First-principles data

orthorhombic Si₂GeO₆ (C222) was studied in WC (remark: doubtful: it includes the strain energy of another functional's geometry), where its formation energy referenced to the P6222 phases of SiO₂ and GeO₂ equals 4.249 meV atom⁻¹.